Computed values

a learned potential run on amorphous La64Si36 oxynitride with 30% N finished: density = 5.317 g/cm³, number density = 64.83 atoms/nm³, mean coordination of the cations = 5.823